{"formula": "adsorbed AlH(CH₂CHCH₂) on Al-terminated NiAl(100)", "xc": "rev-vdW-DF2", "remark": "some starts fell apart, so it may be short-lived", "shortest adsorbate-surface Al-Al bond length [Å]": 2.49, "d_min(C–Al), adsorbate C to surface Al [Å]": 2.03, "d_min(H–Al), adsorbate H to surface Al [Å]": 1.73, "Al–C bond distance in the adsorbate [Å]": 1.98, "length of the longest C-C bond within the adsorbed species [Å]": 1.54, "Al–H bond distance in the adsorbate [Å]": 1.77}
{"formula": "Al(N(CH3)2) adsorbed on Al/Rh-terminated RhAl(110) precovered with 15.8 Al per nm²", "case": "1.01 nm² surface supercell", "xc": "rev-vdW-DF2", "remark": "the surface itself rearranges", "shortest adsorbate-surface Al-Al bond length [Å]": 2.57, "d_min(N–Al), adsorbate N to surface Al [Å]": 2.02, "Al–N bond distance in the adsorbate [Å]": 2.02, "C–N bond distance in the adsorbate [Å]": 1.48}